{"formula": "OH- and NH-terminated β-Si₃N₄(0001) (6.0 OH/nm², 6.0 NH/nm²)", "case": "MoO2Cl2 adsorbed on a full inhibitor layer of bis(dimethylamino)dimethylsilane (bound by SiMe2(NMe2)2 + H* → SiC4H12N* + C2H7N; 2.0 per nm²), less one molecule per cell,, 1.50 nm² cell, gas at 10 Pa", "xc": "transition-state theory on optB88-vdW//r²SCAN+rVV10", "remark": "not checked against measurements; the slab has a lower form; with estimated vibrations", "log10 of the equilibrium fractional coverage by the intact molecule at 400 °C, ignoring reactions": -5.7}
{"formula": "a-SiO₂ with a surface OH coverage of 4.1 per nm²", "case": "tricarbonyl(trimethylenemethane)ruthenium adsorbed on a full inhibitor layer of benzotriazole (bound by benzotriazole + OH* → C6H4N3* + H2O; 2.1 per nm²), 1.45 nm² cell, gas at 10 Pa", "xc": "transition-state theory on ωB97M-V//r²SCAN+rVV10", "remark": "not checked against measurements; one patch of a glass that a learned potential made; the slab has a lower form; with estimated vibrations", "log10 of the equilibrium fractional coverage by the intact molecule at 250 °C, ignoring reactions": -6.1}
{"formula": "clean (100) surface of TiN", "case": "HfCl4 adsorbed on a full inhibitor layer of acetylacetone (enol) (bound by Hacac → C5H7O2* + ½ H2; 3.4 per nm²), less one molecule per cell,, 1.78 nm² cell, gas at 10 Pa", "xc": "transition-state theory on rev-vdW-DF2//r²SCAN+rVV10", "remark": "not checked against measurements; it binds more strongly between the inhibitors; with estimated vibrations", "log10 of the equilibrium fractional coverage by the intact molecule at 250 °C, ignoring reactions": -10.4}
{"formula": "amorphous Al2O3 with 7.2 OH per nm²", "case": "MoO2Cl2 adsorbed on a full inhibitor layer of hexamethyldisilazane (bound by SiMe3(NHSiMe3) + H* → SiC3H9* + SiC3H11N; 2.7 per nm²), 1.11 nm² cell, gas at 10 Pa", "xc": "transition-state theory on r²SCAN+rVV10", "remark": "not checked against measurements; one patch of a glass that a learned potential made; the slab has a lower form; with estimated vibrations", "log10 of the equilibrium fractional coverage by the intact molecule at 400 °C, ignoring reactions": -9.7}